1. freestanding (0001)-oriented α-Al2O3 (corundum structure, R-3c) film 8 cation layers thick, planes indexed using lattice constants 4.8, 4.8, 13.0 Å, after adsorption of 3 H2O on each face of the 20 Å² cell: r2SCAN+rVV10 (remark: not checked against measurements) tensile surface stress along the 4.75 Å in-plane lattice vector (compression negative) -3.20 N/m, surface stress τ transverse to the 4.75 Å unit-cell edge (τ > 0 tensile) -1.68 N/m, absolute shear surface stress along the 4.75 Å lattice vector 0.42 N/m
2. hydroxylated (101) face of α-cristobalite (SiO2) bearing 4.9 Q³ silanols per nm², etch step (*O)SiF3 + SF4(g) → *OSF3 + SiF4(g) (SF4 breaking the last Si-O back bond; once the site has reacted with 2 HF), simulation box with 1.63 nm² in-plane area: RPBE//r2SCAN+rVV10 (remark: not checked against measurements) energy of adsorption before reaction (negative = favourable) 0.02 eV, E(separated products) − E(separated reactants) 0.12 eV, ΔE_rxn (separated reactants → separated products, best site found) -0.16 eV, reaction energy ΔE_r (free reactants to adsorbed products, desorption excluded) 0.37 eV
3. the gas-phase reaction TiCl3(NHiPr) → TiHCl3 + HN=CMe2: transition-state theory on r2SCAN-D4//PBE0-D3(BJ) (remark: not checked against measurements; the saddle lies below the separated products) log10 of the high-pressure-limit unimolecular rate constant k∞ in s⁻¹ at 200 °C -6.2, log10 of the high-pressure-limit unimolecular rate constant k∞ in s⁻¹ at 300 °C -2.8, log10 of the high-pressure-limit unimolecular rate constant k∞ in s⁻¹ at 400 °C -0.4
4. bare Mo(110), C atom (bonded to 2 N, and to 3 Mo of the surface) of intact adsorbed 1,3-dimethylimidazol-2-ylidene, coverage 0.89 per nm²: r2SCAN ΔSCF on r2SCAN+rVV10 geometries (remark: its lab check passed, but had no case like this) C 1s XPS peak position on a Fermi-referenced binding-energy scale calibrated with one measured line 284.78 eV
5. amorphous phase of In-Ga-Zn-O with 1:2:1 cation stoichiometry, O atom (bonded to 2 In and 1 Ga; 2.76 Å from the defect) at an O vacancy holding two H (charge 0; as two H on metals; the missing O was bonded to 3 In; nearest metals In at 2.1 Å, In at 2.1 Å, In at 2.1 Å, Ga at 3.2 Å and Zn at 3.7 Å): r2SCAN (remark: such values missed their lab check; a learned potential made the glass) C_Q(¹⁷O) 4.79 MHz, EFG tensor asymmetry 0.32
6. MgO(100)-supported Au_5 cluster (bare support), lowest-energy 3D or upright configuration: r2SCAN+rVV10 (remark: the program warned about an electronic state) d_min(Au-Au) in the cluster 2.61 Å, minimum distance to surface O atoms 2.21 Å, sum of the Bader charges of the cluster atoms -0.61 e, total Hirshfeld spin moment of the cluster 0.8 μ_B, E_adh (vs. isolated cluster at its as-adsorbed geometry, positive if bound) 2.77 eV
7. buckled-dimer p(2×2) phase of the clean Si0.5Ge0.5 (100) face, reaction Si2H6 → SiH2(SiH3)* + H*, 1.22 nm² of surface per supercell: optB88-vdW//r2SCAN+rVV10 (remark: r2SCAN+rVV10 missed its lab check on barriers; a lower path may exist; one random arrangement of the alloy) ΔE‡ (from the adsorbed state) 0.34 eV, transition-state energy referenced to the reactants at infinite separation -0.27 eV
8. non-crystalline Ga2O3, O atom (neighbours Ga at 1.86 Å (which has 4 O), Ga at 1.87 Å (5 O), Ga at 1.93 Å (5 O)), pristine, quenched model 4, 1 eV broadening, energies calibrated against the measured ZnO peak: LAK with a full core hole on r2SCAN geometries (remark: not checked against measurements; a learned potential made the glass) O K-edge absorption cross section at the 1st of 3 peaks 1.58 Mb, O K-edge XAS peak cross-section (peak 2 of 3) 0.65 Mb, O K-edge XANES peak cross-section (peak 3 of 3) 0.77 Mb
9. molybdenum disilicide (I4/mmm), iridium replacing molybdenum: r2SCAN (remark: not checked against measurements) relative formation energy of Ir (most stable site = 0) under extreme Mo-rich conditions, at which a native defect forms at no energy cost 1.68 eV, relative formation energy of Ir (most stable site = 0) under extreme Si-rich conditions, at which a native defect forms at no energy cost 0.00 eV, E_f − E_f,min for Ir sites at mid-range chemical potentials 0.00 eV
10. hydroxylated (-111) surface of monoclinic ZrO2, with 4.5 bridging OH groups per nm², reaction O-H* + Hf(NMe2)4 → O-Hf(NMe2)3* + HNMe2 (Hf(NMe2)4 = tetrakis(dimethylamido)hafnium) at a full inhibitor layer of butylphosphonic acid (bound by BuPO3H2 + OH* → PC4H10O3* + H2O; 4.5 per nm²), less one molecule per cell,, 1.33 nm² slab cell, gas phase at 10 Pa: transition-state theory on ωB97M-V//r2SCAN+rVV10 (remark: not checked against measurements; a higher saddle may lie on the way; an unconfirmed saddle; the reference layer relaxed to a lower form; with estimated vibrations) log10 k_fwd (k_fwd in s⁻¹, adsorbed reactant) at 250 °C -8.4
11. c-silicon, boron-vacancy complex, spin-polarized, total moment 1 μB at charge state 0 and 2 μB at charge state -1: DD-r2SCAN (remark: the spin is unsure; such values missed their lab check) emission FWHM at 0 K for electron capture in charge state 0 0.13 eV
12. Mg at the Cu(111)/α-quartz SiO2(0001) coincidence interface with O-terminated SiO2, substitutional at the most loosely packed Cu site, 0.66 nm² per solute, 4:1 supercell matching, rotation 0°, in-plane strain in SiO2 of 2.8% and 2.8%: r2SCAN (remark: not checked against measurements; an idealized interface, with no sites tried inside the SiO2; the solute relaxes over 1 Å off that site) energy of the segregated solute minus that of the solute on a substitutional site in bulk Cu -3.10 eV
13. V_Si defect near SiO2-covered Si(001) (model 3), Δz = 3.3 Å into Si from interface 2, site with coordination 4 (all Si): HSE06 (remark: one site in one model) net spin moment, q = -1 1 μ_B, smallest Si-Si interatomic distance across the vacant site (charge state -1) 2.53 Å, largest Hirshfeld-projected spin on any one atom, an Si atom, charge state -1 0.24 μ_B
14. gas-phase reaction SiH3(NsBu2) + HF → SiH2F(NsBu2) + H2: ωB97M(2)//PBE0-D3(BJ) (remark: not checked against measurements; the barrier from the reactants' complex may be much higher) one-step activation enthalpy at 298 K relative to the separated reactants 112.1 kJ/mol
15. pristine Pt(111), inhibitor layer of bis(dimethylamino)dimethylsilane (bound by SiMe2(NMe2)2 → SiC6H17N2* + ½ H2), 1.67 nm² of surface per supercell: optB88-vdW//r2SCAN+rVV10 (remark: r2SCAN+rVV10 missed its lab check on layers' densities and losses; another form might fill its gaps) saturated surface coverage, with filling stopped when sites run out or the energy gain per further molecule is more than 1.2 eV below that of the first 1.2 molecules per nm²
16. SiCl4 at the θ-TaN(0001) surface, fully NH-terminated on the next N sites, molecularly adsorbed at 1.12 per nm²: rev-vdW-DF2 (remark: not checked against measurements; an idealized termination) adsorption energy E_ads (negative = exothermic) -0.36 eV
17. amorphous In-Ga-Zn oxide (In:Ga:Zn = 4:2:3), O atom (bonded to 2 In and 1 Ga; to 1 In, 1 Ga and 1 Zn without the defect; 3.16 Å from the defect) at an O vacancy (charge 0; the missing O was bonded to 1 In, 1 Ga and 1 Zn; nearest metals In at 1.4 Å, Zn at 1.9 Å, Zn at 2.7 Å, Ga at 3.1 Å and In at 3.4 Å): r2SCAN (remark: not checked against measurements; a learned potential made the glass; with the core hole its sign may differ) initial-state contribution to the O 1s binding energy shift from the average over O atoms in the defect-free film 0.07 eV, initial-state ΔBE(O 1s) vs. the same atom without the defect -0.18 eV
18. N on O's site in amorphous InGaZnO4, at an O site originally bonded to In at 2.06 Å, Zn at 2.16 Å, In at 2.21 Å, In at 2.24 Å: HISS (remark: a learned potential made the glass; not checked against measurements, and a related check on crystals missed; a single hole may be bound too weakly; one site in one model; includes a lasting rearrangement of the glass) effective U of the defect 0.84 eV
19. gaseous Ru(OAc)2, name: bis(acetato)ruthenium: ωB97M-V//ωB97X-D3(BJ) (remark: not checked against measurements) vertical IP 8.23 eV, adiabatic IP 7.98 eV, electron affinity at the fixed neutral geometry 0.98 eV, adiabatic electron affinity E_ea 1.15 eV, VDE of the anion 1.24 eV
20. the aqueous cleavage of the Si-Ge bond of SiH2(GeH3)-GeH3 (a cluster model of SiGe) by HF2⁻, 3 further explicit waters, etchant at 1 mol/L, associative path: ωB97M-V/SMD//B3LYP-D4 (remark: this method missed its lab check; rough, as its top isn't a saddle; ωB97M-V's barriers for Ge and SiGe are far above those from measured etch rates) gas-phase ΔE_el part of the activation Gibbs energy at 25 °C -25.4 kJ/mol, continuum solvation correction ΔΔG_solv to the free-energy barrier at 25 °C 51.3 kJ/mol, zero-point energy contribution to the Gibbs free energy of activation at 25 °C 1.5 kJ/mol, ΔH‡_thermal (25 °C, excl. ZPE) 2.8 kJ/mol, contribution of the entropy of activation to ΔG‡ at 25 °C (−TΔS‡) 45.2 kJ/mol
21. Rh(CH2CHCH)_ads → Rh_ads + CH2CHCH_ads on rhodium (111): harmonic transition-state theory on r2SCAN+rVV10//rev-vdW-DF2 (remark: the same calculation in rev-vdW-DF2 missed its lab check on barriers; the slab's lower magnetic state isn't used) log10 k_f(200 °C) in s⁻¹ 6.7, log10 k_f(300 °C) in s⁻¹ 7.8, log10 k_f(400 °C) in s⁻¹ 8.6, log10 of the reverse reaction rate per site in s⁻¹ at unit coverages and 300 °C 11.6
22. the reaction SiBr* + H* → HBr* + Si* on Si-terminated tetragonal WSi2(112): r2SCAN+rVV10//rev-vdW-DF2 (remark: not checked against measurements) ΔE_rxn (species adsorbed separately) 1.56 eV
23. zirconium nitride (Fm-3m), Mn impurity, element-rich limits at μ_i = μ_i(pure element) or where a vacancy formation energy reaches zero, other compounds neglected: PBEsol on r2SCAN geometries (remark: the same calculation in r2SCAN missed its lab check) Zr-rich equilibrium activation enthalpy of diffusion via V_N, with its most stable site as the zero of energy 3.18 eV, activation energy for N-vacancy-mediated diffusion at equilibrium under N-rich conditions, referenced to the most stable site 12.10 eV
24. α-germanium, substitutional nitrogen, at the measured lattice, charge 0, spin 1/2, about C3v symmetry, nucleus: Ge with 1 N at 2.10 Å and 3 Ge at 2.50 Å, 3.44 Å from the atom with the most spin: PBEsol on HSE06 geometries (remark: probably depends on the cell's size; sensitive to the k-mesh) atomic spin population (Voronoi partitioning) 0.039 electrons
25. non-crystalline In2O3, O atom (neighbours In at 2.06 Å (which has 5 O), In at 2.17 Å (5 O), In at 2.23 Å (5 O), In at 2.45 Å (6 O)), pristine, quenched model 2, 1 eV broadening, energies calibrated against the measured ZnO peak: LAK with a full core hole on r2SCAN geometries (remark: such values missed their lab check; a learned potential made the glass) O K-edge onset energy (σ = 0.25 Mb) 531.30 eV, intensity-weighted mean energy of the O K-edge absorption (528–548 eV) 538.09 eV, location of the 1st of 3 maxima in the O K-edge absorption cross-section 533.3 eV, hν at the 2nd of 3 O K-edge absorption maxima 537.1 eV, energy of the 3rd of 3 absorption maxima at the oxygen K edge 545.0 eV
26. polar orthorhombic (Pca21) Hf0.5Zr0.5O2 with Gd on 6.25% of the cation sites and compensating vacancies on 1.56% of the O sites, (001) film at -1% biaxial strain, one quasi-random Hf15Zr15Gd2O63 cell, single domain, axis 1 the long one and 3 along the polarization as counted from fluorite: r2SCAN (remark: not checked against measurements) C44 87 GPa, C55 83 GPa, C66 122 GPa
27. short-circuited V/BaTiO3/V heterostructure (tetragonal P4mm film, all layers (001)-oriented), 16 cation planes thick, ending in TiO2 below and BaO above, bcc V strained to fit the film, abrupt single-domain model, polarized away from the top interface: r2SCAN+rVV10 (remark: not checked against measurements; the electrode is strained by up to 5.9%; carriers spilled into the film in r2SCAN+rVV10, so barriers and fields reflect a pinned band edge, not the interface) electric field across the film thickness (negative when opposing the polarisation) 1.1 MV/cm
28. monoclinic hafnium oxide (P21/c), nickel interstitial, charge -1, spin 1/2, about C1 symmetry, nucleus: O with 4 Hf at 2.10 to 2.26 Å and 1 Ni at 2.14 Å, 2.14 Å from the atom with the most spin: HSE06 (remark: this charge is never the stable one) ¹⁷O hyperfine coupling (A_xx + A_yy + A_zz)/3 -57.7 MHz, ¹⁷O dipolar hyperfine coupling T (A∥ = a_iso + 2T) -10.3 MHz, oxygen-17 quadrupole coupling constant (QCC) 1.52 MHz, asymmetry parameter of the electric-field-gradient (EFG) tensor 0.41, atomic spin population (Voronoi partitioning) 0.066 electrons, s contribution to the site's PAW-sphere spin magnetisation 0.006 electrons
29. fifth transition state in the aqueous cleavage of the Hf-O bond of Hf(OH)3-OZr(OH)3 (a cluster model of doped or mixed HfO2) by H3PO4, 3 further explicit waters, etchant at 1 mol/L, a path on which the metal first binds the new group; at this point: Hf-O breaks: ωB97M-V/SMD//B3LYP-D4 Wiberg bond index (WBI) for the Hf-O bond to the departing group 0.07, IAO charge on the central Hf atom 1.80 e, IAO charge q(O) of the leaving atom -0.71 e
30. amorphous phase of In-Ga-Zn-O with 2:3:1 cation stoichiometry, In atom (bonded to 5 O and 1 H; to 6 O without the defect; 1.94 Å from the defect) at an O vacancy holding one H (charge +1; as H on metal; the missing O was bonded to 1 In and 2 Ga; nearest metals Ga at 2.0 Å, In at 2.0 Å, Ga at 2.4 Å, Ga at 3.5 Å and Zn at 3.5 Å): HSE06 on r2SCAN geometries (remark: such values missed their lab check, which had only other elements; a learned potential made the glass) QCC C_Q for In-115 204 MHz
31. rutile SnO2 (P42/mnm), C migration by the interstitial mechanism, path: the lowest for long-range travel along one line, charge +4: HSE06 (remark: a rival form or path lies close; not checked against measurements) lowest principal component of the activation elastic dipole tensor, transition state minus the orientation average of the ground state (positive if the crystal expands) -12.4 eV, intermediate principal value of the saddle-point elastic dipole tensor relative to the orientation-averaged ground state (positive = expansive) 3.4 eV, max. principal value of the migration dipole tensor, transition state minus orientational average of the ground state (> 0 for expansion) 11.6 eV
32. non-crystalline In-Zn oxide of metal composition In:Zn = 1:3, O atom (bonded to 1 In and 3 Zn; to 1 In and 4 Zn without the defect; 2.60 Å from the defect) at interstitial H (charge -1; as H on metal; nearest metals Zn at 1.6 Å, Zn at 1.7 Å, Zn at 2.6 Å, Zn at 2.6 Å and Zn at 2.8 Å): LAK on r2SCAN geometries (remark: such values missed their lab check; a learned potential made the glass; usually not the lowest form at this charge; includes a lasting rearrangement of the glass) C_Q(¹⁷O) 2.02 MHz